DFT results

When the reaction MoCl5 → MoCl4* + Cl* at a full inhibitor layer of butanethiol (bound by BuSH → C4H9* + S* + ½ H2; 2.7 per nm²) on W (110), bare (1.48 nm² surface unit cell, gas-phase pressure of 10 Pa) is calculated with transition-state theory on optB88-vdW//r2SCAN+rVV10 (remark: not checked against measurements; its electronic state is in doubt; the inhibitors move aside, over an unknown barrier; the product can fall back, so it assumes a further step that takes 1 s; with estimated vibrations), the log10 of the net rate per site in s⁻¹ at 250 °C, ignoring competing reactions is 1.8, the log10 of the net rate per site in s⁻¹ at 400 °C, ignoring competing reactions is 1.6 and the log10 of the net rate per site in s⁻¹ at 550 °C, ignoring competing reactions is 1.5. We ran r2SCAN ΔSCF on r2SCAN+rVV10 geometries on an O atom (in C3H7AlO; bonded to C and Al) of the adsorbed product of the step O-H* + O-AlMe(OiPr)* → (O)2Al(OiPr)* + CH4 (earlier: AlMe2(OiPr) monomer binds at O-H and loses Me as CH4) on hydroxylated α-Al2O3(0001), with 15.3 bridging OH per nm² (coverage 0.73 per nm²) (remark: its lab check passed, but had no case like this; the product may have lower forms) and found that its O 1s XPS binding energy referred to the vacuum level of the surface before adsorption and calibrated to a single measured peak is 535.40 eV, its ΔEB(O 1s) relative to the substrate line is 1.16 eV, its initial-state part of BE(O 1s) − BE(substrate O 1s) is 0.50 eV and its final-state term of ΔEB(O 1s) relative to the substrate peak is 0.66 eV. We ran r2SCAN + T-matrix and Boltzmann transport on Cr_Zn in IGZO (space group R3m) (modeled as ordered, 1 x 10^20 defects per cm^3 of charge +2 and 2 unpaired spins, ignoring phonon scattering by free carriers, within the RTA at 300 K) (remark: this method missed its lab check on dopants that give free carriers; the defect's scattering is probably a little low; leaves out scattering by the defect's spin or reorientation; the real, disordered material conducts heat much less well) and found that its frequency below which phonons carry 50% of the heat is 1.5 THz and its phonon mean free path at 50% cumulative thermal conductivity is 230 nm. We ran r2SCAN on r2SCAN+rVV10 geometries on one NH3 molecule in hydrogen-free a-SiOC containing 9 at.% carbon (Si42C10O64 cell) (at the bottleneck of one cell, ring of 9 Si, 2 C and 7 O atoms, centered 1.71 Å from the nearest atom of the unperturbed glass, shortest N–Si distance 1.90 Å) (remark: not checked against measurements; the glass is a bond-switching model; for the intact gas, which may also react with the glass) and found that its Ea for permeation (highest transition state on the easiest route through the glass vs. the free gas) is 0.63 eV and its energy barrier for diffusion along the easiest path through the glass (highest point minus lowest-energy site) is 1.76 eV.